1. orthorhombic BaSi2, under biaxial strain of -0.8% in the (010) plane: r²SCAN strain energy 0.766 meV atom⁻¹, ⟨σ_∥⟩ (tension positive) -0.546 GPa
2. Sc6AlN7 in Immm, +0.8% biaxial strain in the (001) plane: r²SCAN strain energy 2.199 meV atom⁻¹, ⟨σ_∥⟩ (tension positive) 3.959 GPa
3. SnSi5 in I-4m2, -1.5% uniaxial strain along [001]: PET-OMAD-S (machine-learned potential) strain energy 1.170 meV atom⁻¹, uniaxial normal stress (compression negative) -1.090 GPa
4. Al3P2Sb in #119, under biaxial strain of -1% in the (001) plane: SOGGA strain energy 1.563 meV atom⁻¹, ⟨σ_∥⟩ (tension positive) -1.077 GPa
5. MgZn3S4 in #215, under biaxial strain of -4.5% in the (001) plane: SCAN strain energy 26.51 meV atom⁻¹, ⟨σ_∥⟩ (tension positive) -4.644 GPa
6. Ca3Tl3SeS2Cl3 in #8, uniaxial strain ε = +1% along [100]: r2SCAN+rVV10 strain energy 0.375 meV atom⁻¹, uniaxial normal stress (compression negative) 0.431 GPa
7. GeSi2 in #119, under biaxial strain of -1% in the (001) plane: PET-MAD-S 1.6 (machine-learned potential) strain energy 1.846 meV atom⁻¹, ⟨σ_∥⟩ (tension positive) -1.434 GPa
8. MgPb3SnS5 in #160, uniaxial strain ε = -1.2% along [0001]: PET-OMAD-S (machine-learned potential) strain energy 0.585 meV atom⁻¹, uniaxial normal stress (compression negative) -0.638 GPa
9. AgBiF4 in I41/amd, +0.8% biaxial strain in the (001) plane: r²SCAN strain energy 0.708 meV atom⁻¹, ⟨σ_∥⟩ (tension positive) 0.933 GPa
10. ZnV2O6 in #5, under +3.6% shear between [010] and [001]: PET-MAD-S 1.6 (machine-learned potential) (remark: doubtful) strain energy 1.993 meV atom⁻¹, shear stress τ 1.310 GPa
11. Ti2ZnGe3 in #38, under biaxial strain of +2% in the (100) plane: PET-OMAD-S (machine-learned potential) strain energy 6.511 meV atom⁻¹, ⟨σ_∥⟩ (tension positive) 3.251 GPa
12. TeS2 in R-3m, -2% biaxial strain in the (0001) plane: vdW-DF3-opt2 strain energy 6.889 meV atom⁻¹, ⟨σ_∥⟩ (tension positive) -2.286 GPa
13. gamma-H4NBr in #129, uniaxial strain ε = +1.5% along [100]: PET-OMAD-S+D3(BJ) (machine-learned potential) strain energy 0.186 meV atom⁻¹, uniaxial normal stress (compression negative) 0.352 GPa
14. YClBr2 in #12, under biaxial strain of +0.75% in the (001) plane: rVV10 strain energy 0.345 meV atom⁻¹, ⟨σ_∥⟩ (tension positive) 0.276 GPa
15. In2Al2SbAs3 in #115, uniaxial strain ε = +0.75% along [001]: vdW-DF3-opt2 strain energy 0.223 meV atom⁻¹, uniaxial normal stress (compression negative) 0.383 GPa
16. W2OF8 in #12, under biaxial strain of +3.6% in the (001) plane: r2SCAN+rVV10 strain energy 2.284 meV atom⁻¹, ⟨σ_∥⟩ (tension positive) 0.620 GPa
17. Cu7Si in #225, uniaxial strain ε = -1% along [110]: PET-OMAD-S (machine-learned potential) strain energy 0.515 meV atom⁻¹, uniaxial normal stress (compression negative) -1.470 GPa
18. Ca2SSe in #123, +1.5% biaxial (001) strain at constant perpendicular cell length: PBEsol strain energy 4.623 meV atom⁻¹, ⟨σ_∥⟩ (tension positive) 2.020 GPa
19. SiGe in #166, under biaxial strain of +1% in the (11-20) plane: GFN1-xTB (tight binding) strain energy 2.170 meV atom⁻¹, ⟨σ_∥⟩ (tension positive) 1.492 GPa
20. LuZrTi2P2 in #107, under biaxial strain of +0.75% in the (001) plane: MACE-MPA-0 (machine-learned potential) strain energy 1.681 meV atom⁻¹, ⟨σ_∥⟩ (tension positive) 2.052 GPa
21. Cs3K2AgSb2 in #166, under biaxial strain of -3% in the (0001) plane: PBEsol strain energy 9.690 meV atom⁻¹, ⟨σ_∥⟩ (tension positive) -1.374 GPa
22. ZnAlPSe in #160, under biaxial strain of +1.6% in the (0001) plane: PET-OMAD-S (machine-learned potential) strain energy 5.148 meV atom⁻¹, ⟨σ_∥⟩ (tension positive) 2.360 GPa
23. Sn2GeSe3 in #156, +1.6% biaxial (11-20) strain at constant perpendicular cell length: PBEsol strain energy 4.082 meV atom⁻¹, ⟨σ_∥⟩ (tension positive) 1.568 GPa
24. Mg2GaBiO6 in R3, -4.5% biaxial strain in the (10-10) plane: SevenNet-l3i5 (machine-learned potential) strain energy 38.51 meV atom⁻¹, ⟨σ_∥⟩ (tension positive) -12.38 GPa